Simulation summary

r2SCAN and r2SCAN+rVV10 gives orthorhombic PdRb2Se2 (space group Immm) an ε_∞ of 5.71, an ionic dielectric constant of 2.84, an index of refraction of 2.39, a refractive index anisotropy (Δn) of 1.003, a normal-incidence reflectance below the band gap of 0.168 and an electronic contribution to the polarizability of 21.0 Å³ per formula unit.
DFT (PBEsol) predicts that orthorhombic Rh14Sr5B10 (space group Fmmm) has a T_c assuming an effective Coulomb repulsion μ* of 0.10 of 0.00 K and a T_c assuming an effective Coulomb repulsion μ* of 0.16 of 0.00 K.
r2SCAN+rVV10 and r2SCAN gives tetragonal La2CaTe4 (space group I-42d) a wavenumber of the most intense infrared band of 103 cm⁻¹, an integrated IR intensity (strongest peak) of 422 km/mol, a total integrated IR intensity of 1974 km/mol and a highest polar longitudinal optical phonon frequency of 190 cm⁻¹.
DFT (r2SCAN) predicts that β-Y2NCl3 has a phonon free energy at 50 K of 42 meV per atom, a phonon free energy at 100 K of 39 meV per atom, a phonon free energy at 200 K of 24 meV per atom, a phonon free energy at 298 K of -1 meV per atom, a phonon free energy at 600 K of -118 meV per atom and a phonon free energy at 1000 K of -331 meV per atom.
r2SCAN+U predicts that tetragonal FeBa2O3F (space group P4/nmm) (at 300 kelvin) has a κ_L of 4.1 W/m·K, an isotopically pure lattice thermal conductivity of 4.1 W/m·K, a lattice thermal conductivity at a crystallite size of 100 nm of 3.0 W/m·K, a phonon thermal diffusivity D_ph of 1.8 mm²/s, a volumetric specific heat at constant volume of 2.27 MJ/(m³ K) and an anharmonic phonon line width in % of frequency (heat-capacity-weighted average) of 3.0.
DFT (r2SCAN) gives rhombohedral RhBiO3 (space group R3c) (at 300 kelvin) a cubic-to-harmonic force ratio in percent at classical thermal displacements of 16, a percent of heat-carrying phonon scattering due to four-phonon processes of 5 and a tunnelling contribution as a percentage of thermal conductivity of 3.
r2SCAN+rVV10 predicts that monoclinic MgGeO3 (space group P21/m) (at 600 kelvin) has a κ-weighted median phonon group velocity for transport along the least conductive direction of 1.7 km/s and a median lifetime of heat-carrying phonons along the direction of lowest thermal conductivity of 4.1 ps.
DFT (r2SCAN) gives InPSe3S (space group P1) (remark: signs depend on the cell's orientation) a d14 coefficient for second-harmonic generation of -40.1 pm/V, a d31 coefficient for second-harmonic generation of 39.6 pm/V, a d32 coefficient for second-harmonic generation of -35.3 pm/V, a d13 coefficient for second-harmonic generation of -14.5 pm/V, a d22 coefficient for second-harmonic generation of -10.9 pm/V and a d11 coefficient for second-harmonic generation of -10.7 pm/V.
DFT (r2SCAN) predicts that tetragonal La3Si6N11 (space group P4bm) has a Fröhlich α (holes) of 2.34, a polaron binding energy E_p (holes) of 163 meV, a hole polaron effective mass of 2.5 m0 and a mean longitudinal optical phonon energy of 67 meV.
HSE06 + spin-orbit coupling predicts that hexagonal Sn3Rh9Y3Si2 (space group P-62m) has a 300 K intrinsic carrier concentration of 4e+21 cm⁻³, a 600 K intrinsic carrier concentration of 4e+21 cm⁻³ and a 900 K intrinsic carrier concentration of 4.1e+21 cm⁻³.
r2SCAN+U gives trigonal MnBaTeO6 (space group P312) (at 300 kelvin) a κ_L of 8.1 W/m·K, an isotopically pure lattice thermal conductivity of 8.2 W/m·K, a lattice thermal conductivity at a crystallite size of 100 nm of 5.8 W/m·K, a phonon thermal diffusivity D_ph of 3.9 mm²/s, a volumetric specific heat at constant volume of 2.08 MJ/(m³ K) and an anharmonic phonon line width in % of frequency (heat-capacity-weighted average) of 0.87.
HSE06 + spin-orbit coupling gives holes in Pb2Se5 (space group P1) a (S²σ/τ)_max at room temperature of 13 ×10¹⁰ W/(m K² s), a (S²σ/τ)_max at T = 600 K of 32 ×10¹⁰ W/(m K² s) and a (S²σ/τ)_max at T = 900 K of 49 ×10¹⁰ W/(m K² s).
r2SCAN + spin-orbit coupling predicts that conduction electrons in monoclinic Ag3RbS2 (space group C2/m) (remark: The undoped crystal's own electrons and holes change the coefficient by 10 μV/K or more up to 10¹⁸ per cm³ at 600 K and up to 10¹⁹ at 900 K, and the second set's often at heavier doping and lower temperature too. Those values hang on the gap, and on giving electrons and holes the same relaxation time. r2SCAN usually makes a gap too narrow. HSE06 gives these bands a gap of 1.15 eV) has a Seebeck coefficient at room temperature and a carrier concentration of 1e+18 cm⁻³ of -315 μV K⁻¹, a Seebeck coefficient at room temperature and a carrier concentration of 1e+19 cm⁻³ of -139 μV K⁻¹ and a Seebeck coefficient at room temperature and a carrier concentration of 1e+20 cm⁻³ of -42 μV K⁻¹.
DFT (r2SCAN) predicts that GeAs2O7 (space group P-1) has a phonon free energy at 50 K of 82 meV per atom, a phonon free energy at 100 K of 81 meV per atom, a phonon free energy at 200 K of 73 meV per atom, a phonon free energy at 298 K of 59 meV per atom, a phonon free energy at 600 K of -16 meV per atom and a phonon free energy at 1000 K of -170 meV per atom.
HSE06 + spin-orbit coupling predicts that holes in CuAlTeSe (space group Cc) has a maximum PF/τ at room temperature with a Seebeck coefficient of at least 100 μV/K in magnitude of 6.3 ×10¹⁰ W/(m K² s).
r2SCAN + spin-orbit coupling predicts that tetragonal CuLiO (space group I4/mmm) (remark: The undoped crystal's own electrons and holes change the coefficient by 10 μV/K or more up to 10¹⁸ per cm³ at 900 K, and the second set's often at heavier doping and lower temperature too. Those values hang on the gap, and on giving electrons and holes the same relaxation time. r2SCAN usually makes a gap too narrow. HSE06 gives these bands a gap of 2.29 eV) has a 900 K intrinsic carrier concentration of 2.7e+16 cm⁻³.
HSE06 + spin-orbit coupling predicts that free holes in monoclinic TiPO4F (space group C2/c) has a (S²σ/τ)_max at room temperature of 16 ×10¹⁰ W/(m K² s), a (S²σ/τ)_max at T = 600 K of 23 ×10¹⁰ W/(m K² s) and a (S²σ/τ)_max at T = 900 K of 27 ×10¹⁰ W/(m K² s).
r2SCAN+U gives tetragonal CeOCl (space group P4/nmm) (at 600 kelvin) a lattice thermal conductivity along the a axis within a single 100 nm grain of 2.9 W/m·K, a lattice thermal conductivity κ_L of an individual 100 nm crystallite along the b axis of 2.9 W/m·K and a κ_L ∥ c (within one 100 nm grain) of 0.89 W/m·K.
DFT (r2SCAN) gives monoclinic ZnC4O4·2H2O (space group C2/c) a mean longitudinal optical phonon energy of 55 meV.
r2SCAN+U predicts that orthorhombic CrNiO4 (space group Cmcm) (at 600 kelvin) has a phonon frequency at 50% of cumulative κ_lat (grain size 100 nm) of 98 cm⁻¹ and a phonon frequency at 90% of cumulative κ_lat (grain size 100 nm) of 220 cm⁻¹.
r2SCAN+U predicts that orthorhombic Mn2ErO5 (space group Pbam) has an O a-axis RMS displacement at 298 K of 0.076 angstrom, a √⟨u_b²⟩ of O at 298 K of 0.071 angstrom and an O c-axis RMS displacement at 298 K of 0.064 angstrom.
hybrid DFT (HSE06) gives orthorhombic CaSr3Sb2S (space group Immm) an ε_∞ of 7.71, an index of refraction of 2.78, a refractive index anisotropy (Δn) of 0.130, a normal-incidence reflectance below the band gap of 0.221 and an electronic contribution to the polarizability of 39.9 Å³ per formula unit.
r2SCAN + spin-orbit coupling predicts that holes in B2 IrAl (space group Pm-3m) (remark: The undoped crystal's own electrons and holes change the coefficient by 10 μV/K or more up to 10²¹ per cm³ at 300 K, up to 10²¹ at 600 K and up to 10²¹ at 900 K, and the second set's often at heavier doping and lower temperature too. Those values, of which some even have their sign reversed, hang on the overlap, and on giving electrons and holes the same relaxation time. HSE06 gives these bands no gap) has a Seebeck coefficient at room temperature and a carrier concentration of 1e+18 cm⁻³ of -3 μV K⁻¹, a Seebeck coefficient at room temperature and a carrier concentration of 1e+19 cm⁻³ of -3 μV K⁻¹, a Seebeck coefficient at room temperature and a carrier concentration of 1e+20 cm⁻³ of -3 μV K⁻¹ and a Seebeck coefficient at room temperature and a carrier concentration of 1e+21 cm⁻³ of -3 μV K⁻¹.
r2SCAN + spin-orbit coupling gives electrons in MgHg2S3 (space group Imm2) a Seebeck coefficient at room temperature and a carrier concentration of 1e+18 cm⁻³ of -244 μV K⁻¹, a Seebeck coefficient at room temperature and a carrier concentration of 1e+19 cm⁻³ of -89 μV K⁻¹ and a Seebeck coefficient at room temperature and a carrier concentration of 1e+20 cm⁻³ of -26 μV K⁻¹.